When orthorhombic Cs2SiP2 (space group Ibam) is calculated with r2SCAN0, the calculated smallest valence-to-conduction band gap at the same k-point is 3.226 eV.

We ran hybrid DFT (HSE06) on monoclinic Y3Sc2InN6 (space group C2/m) (+3.6% strain along [010], no Poisson relaxation) and found that its calculated smallest valence-to-conduction band gap at the same k-point is 1.720 eV.

When trigonal Cd2HgSe2Te (space group P3m1) is calculated with SCAN0, the calculated smallest valence-to-conduction band gap at the same k-point is 1.027 eV.

We ran hybrid DFT (HSE06) on cubic Na3As (space group Pm-3m) and found that its calculated smallest valence-to-conduction band gap at the same k-point is 1.035 eV and its directional harmonic mean hole mass ⟨1/m_h*⟩⁻¹ is 1.197 m0.

When rhombohedral Sr3Sb2O8 (space group R-3m) is calculated with vdW-DF2, the calculated smallest valence-to-conduction band gap at the same k-point is 2.061 eV.

When Sr4MgCdP2As2 (space group Pm) is calculated with hybrid DFT (HSE06), the calculated smallest valence-to-conduction band gap at the same k-point is 1.604 eV and the directional harmonic mean hole mass ⟨1/m_h*⟩⁻¹ is 0.330 m0.

We ran hybrid DFT (HSE06) on BaCdO2 (space group Pnma) and found that its calculated smallest valence-to-conduction band gap at the same k-point is 2.383 eV.

When hexagonal CsBr (space group P63/mmc) (lattice fixed to that of CsI) is calculated with DD-PBE0, the calculated smallest valence-to-conduction band gap at the same k-point is 7.193 eV. When unstrained CsBr (CsCl type, Pm-3m) is measured, the band gap is 7.3 eV (mostly low-temperature values).